Within r2SCAN on HSE06 geometries, a substitutional Li impurity at the Ga site adjacent to a substitutional Fe impurity at the Ga site (LiGa–FeGa) in beta-gallia (space group No. 12) (charge -1, spin 2, on the Ga site with 4 O at a mean 1.84 Å and the Ga site with 6 O at a mean 2.00 Å, about C1 symmetry, nucleus: O with 3 Ga at 1.86 to 2.07 Å and 1 Fe at 2.12 Å, 2.12 Å from the atom with the most spin) (remark: in a test radical the isotropic part was over 25% off the all-electron value) is found to have an isotropic ¹⁷O hyperfine coupling a of -11.7 MHz and an axial ¹⁷O hyperfine coupling b (A∥ = a + 2b) of -2.90 MHz.
Within hybrid DFT (HSE06), a substitutional Cd impurity at the Si site (CdSi) in alpha-quartz silicon dioxide (charge +1, spin 3/2, about C1 symmetry, nucleus: O with 1 Si at 1.59 Å and 1 Cd at 2.02 Å, 2.58 Å from the atom with the most spin) (remark: a lower, rearranged state exists) is found to have an isotropic ¹⁷O hyperfine coupling a of -14.0 MHz, an axial ¹⁷O hyperfine coupling b (A∥ = a + 2b) of -3.56 MHz, a quadrupole coupling eQVzz/h of ¹⁷O of 3.55 MHz, a field-gradient asymmetry η of 0.65, a net spin on the atom (in its Voronoi cell) of 0.073 electrons and a net s spin on the atom (in its PAW sphere) of 0.006 electrons.
Within DD-PBE0 on HSE06 geometries, Y on Zr's site in HfZrO4 (space group Pc) (polar orthorhombic phase, Hf and Zr in alternate (001) planes, charge +1, spin 1, about C1 symmetry, nucleus: O with 2 Zr at 2.07 to 2.15 Å and 1 Hf at 2.16 Å, 2.58 Å from the atom with the most spin) (remark: a lower, rearranged state exists) is found to have an isotropic ¹⁷O hyperfine coupling a of -5.92 MHz, an axial ¹⁷O hyperfine coupling b (A∥ = a + 2b) of -7.35 MHz and a net spin on the atom (in its Voronoi cell) of 0.096 electrons.
Within hybrid DFT (HSE06), a substitutional Zr impurity at the Hf site adjacent to a substitutional In impurity at the Hf site (ZrHf–InHf) in monoclinic hafnium dioxide (charge +1, spin 1, about C1 symmetry, nucleus: O with 1 Zr at 2.04 Å and 2 Hf at 2.08 to 2.16 Å, 2.67 Å from the atom with the most spin) is found to have an isotropic ¹⁷O hyperfine coupling a of -6.42 MHz, an axial ¹⁷O hyperfine coupling b (A∥ = a + 2b) of -6.89 MHz, a quadrupole coupling eQVzz/h of ¹⁷O of -1.51 MHz, a field-gradient asymmetry η of 0.52, a net spin on the atom (in its Voronoi cell) of 0.079 electrons and a net s spin on the atom (in its PAW sphere) of 0.002 electrons.
A substitutional Mo impurity at the Ti site (MoTi) in rutile titania (space group No. 136) (charge -1, spin 3/2, about D2h symmetry, nucleus: O with 2 Ti at 1.90 to 1.92 Å and 1 Mo at 2.06 Å, 2.06 Å from the atom with the most spin, mean of 4 alike) was studied in DD-PBE0 on HSE06 geometries, where its isotropic ¹⁷O hyperfine coupling a equals 2.20 MHz, its axial ¹⁷O hyperfine coupling b (A∥ = a + 2b) equals 1.18 MHz, its quadrupole coupling eQVzz/h of ¹⁷O equals 1.71 MHz and its net spin on the atom (in its Voronoi cell) equals 0.060 electrons.
A substitutional Co impurity at the La site (CoLa) in hexagonal lanthanum(III) oxide (charge 0, spin 2, about Cs symmetry, nucleus: O with 1 Co at 1.95 Å and 3 La at 2.48 to 2.53 Å, 1.95 Å from the atom with the most spin) was studied in r2SCAN on HSE06 geometries (remark: in a test radical the isotropic part was over 25% off the all-electron value), where its isotropic ¹⁷O hyperfine coupling a equals -12.9 MHz and its axial ¹⁷O hyperfine coupling b (A∥ = a + 2b) equals 3.30 MHz.
Within PBEsol on HSE06 geometries, an Al vacancy adjacent to a substitutional Hf impurity at the Al site (VAl–HfAl) in corundum (aluminium oxide) (charge +2, spin 2, about C1 symmetry, nucleus: O with 3 Al at 1.90 to 2.05 Å, 2.84 Å from the atom with the most spin) (remark: the ground state is unsure) is found to have an isotropic ¹⁷O hyperfine coupling a of -7.05 MHz, an axial ¹⁷O hyperfine coupling b (A∥ = a + 2b) of -22.0 MHz, a quadrupole coupling eQVzz/h of ¹⁷O of -8.17 MHz and a net spin on the atom (in its Voronoi cell) of 0.610 electrons.
Within hybrid DFT (HSE06), a substitutional Ir impurity at the Ti site (IrTi) in tetragonal strontium titanium oxide (space group No. 140) (charge 0, spin 1/2, about C1 symmetry, nucleus: O with 1 Ti at 1.94 Å, 1 Ir at 1.97 Å and 2 Sr at 2.67 to 2.70 Å, 1.97 Å from the atom with the most spin, mean of 2 alike) (remark: some of the distortion may be the host's own) is found to have an isotropic ¹⁷O hyperfine coupling a of -3.94 MHz, an axial ¹⁷O hyperfine coupling b (A∥ = a + 2b) of -11.3 MHz, a quadrupole coupling eQVzz/h of ¹⁷O of -4.85 MHz, a field-gradient asymmetry η of 0.39, a net spin on the atom (in its Voronoi cell) of 0.071 electrons and a net s spin on the atom (in its PAW sphere) of 0.001 electrons.
Within PBEsol on HSE06 geometries, a substitutional Ti impurity at the Zr site adjacent to a substitutional La impurity at the Zr site (TiZr–LaZr) in monoclinic zirconium oxide (charge -2, spin 1/2, about C1 symmetry, nucleus: O with 3 Zr at 2.14 to 2.25 Å and 1 Ti at 2.17 Å, 2.17 Å from the atom with the most spin) is found to have an isotropic ¹⁷O hyperfine coupling a of 3.02 MHz, an axial ¹⁷O hyperfine coupling b (A∥ = a + 2b) of -2.38 MHz, a quadrupole coupling eQVzz/h of ¹⁷O of -0.49 MHz and a net spin on the atom (in its Voronoi cell) of 0.022 electrons.
Interstitial H adjacent to a substitutional La impurity at the Hf site (H_i–La_Hf) in zircon-type hafnium orthosilicate (charge -1, spin 1/2, about C1 symmetry, nucleus: O with 1 Si at 1.63 Å, 1 Hf at 2.11 Å and 1 La at 2.50 Å, 1.91 Å from the atom with the most spin) was studied in hybrid DFT (HSE06) (remark: this charge is never the stable one), where its isotropic ¹⁷O hyperfine coupling a equals -57.9 MHz, its axial ¹⁷O hyperfine coupling b (A∥ = a + 2b) equals -27.0 MHz, its quadrupole coupling eQVzz/h of ¹⁷O equals -3.55 MHz, its field-gradient asymmetry η equals 0.46, its net spin on the atom (in its Voronoi cell) equals 0.151 electrons and its net s spin on the atom (in its PAW sphere) equals 0.008 electrons.
Within PBEsol on HSE06 geometries, a substitutional Os impurity at the Ge site (OsGe) in rutile germanium oxide (space group No. 136) (charge 0, spin 1, about D2h symmetry, nucleus: O with 3 Ge at 1.88 to 1.91 Å, 3.93 Å from the atom with the most spin, mean of 8 alike) is found to have an isotropic ¹⁷O hyperfine coupling a of -1.72 MHz, an axial ¹⁷O hyperfine coupling b (A∥ = a + 2b) of -0.45 MHz, a quadrupole coupling eQVzz/h of ¹⁷O of 7.78 MHz and a net spin on the atom (in its Voronoi cell) of 0.004 electrons.
A substitutional Br impurity at the O site (BrO) in bixbyite indium sesquioxide (charge +2, spin 1/2, about C1 symmetry, nucleus: O with 4 In at 2.27 to 2.54 Å and 1 Br at 2.36 Å, with the most spin) was studied in DD-PBE0 on HSE06 geometries, where its isotropic ¹⁷O hyperfine coupling a equals -63.9 MHz, its axial ¹⁷O hyperfine coupling b (A∥ = a + 2b) equals -99.0 MHz, its quadrupole coupling eQVzz/h of ¹⁷O equals -10.4 MHz and its net spin on the atom (in its Voronoi cell) equals 0.620 electrons.
Within PBEsol on HSE06 geometries, an O vacancy adjacent to a substitutional Li impurity at the Zn site (VO–LiZn) in wurtzite zinc(II) oxide (charge 0, spin 1/2, about Cs symmetry, nucleus: O with 4 Zn at 1.94 to 1.99 Å, 1.94 Å from the atom with the most spin, mean of 2 alike, the higher in isotropic coupling's size of 2 such) (remark: this charge is never the stable one) is found to have an isotropic ¹⁷O hyperfine coupling a of -22.2 MHz, an axial ¹⁷O hyperfine coupling b (A∥ = a + 2b) of -4.91 MHz, a quadrupole coupling eQVzz/h of ¹⁷O of -0.85 MHz and a net spin on the atom (in its Voronoi cell) of 0.035 electrons.
Within DD-PBE0 on HSE06 geometries, a substitutional Zr impurity at the Y site adjacent to a substitutional Zr impurity at the Y site (ZrY–ZrY) in cubic yttrium(III) oxide (charge -1, spin 1/2, on the Y site with 6 O at a mean 2.28 Å and the Y site with 6 O at a mean 2.28 Å, about C1 symmetry, nucleus: O with 1 Zr at 2.17 Å and 3 Y at 2.26 to 2.31 Å, 2.17 Å from the atom with the most spin) is found to have an isotropic ¹⁷O hyperfine coupling a of -6.76 MHz, an axial ¹⁷O hyperfine coupling b (A∥ = a + 2b) of -3.65 MHz, a quadrupole coupling eQVzz/h of ¹⁷O of -1.06 MHz and a net spin on the atom (in its Voronoi cell) of 0.057 electrons.
Within r2SCAN on HSE06 geometries, a substitutional Sc impurity at the Mg site adjacent to a substitutional Sc impurity at the Mg site (ScMg–ScMg) in B1 magnesia (charge +1, spin 1/2, about D2h symmetry, nucleus: O with 4 Mg at 2.06 to 2.16 Å and 2 Sc at 2.15 to 2.16 Å, 2.15 Å from the atom with the most spin, mean of 2 alike) (remark: in a test radical the isotropic part was over 25% off the all-electron value) is found to have an isotropic ¹⁷O hyperfine coupling a of -1.06 MHz and an axial ¹⁷O hyperfine coupling b (A∥ = a + 2b) of -4.22 MHz.
Within PBEsol on HSE06 geometries, substitutional O adjacent to substitutional Al (OC–AlC) in cubic carbon (space group No. 227) (charge -2, spin 1/2, about C1 symmetry, nucleus: O with 1 C at 1.29 Å and 1 Al at 1.64 Å, part of the defect, 1.88 Å from the atom with the most spin) is found to have an isotropic ¹⁷O hyperfine coupling a of -163 MHz, an axial ¹⁷O hyperfine coupling b (A∥ = a + 2b) of -16.3 MHz, a quadrupole coupling eQVzz/h of ¹⁷O of -9.09 MHz and a net spin on the atom (in its Voronoi cell) of 0.119 electrons.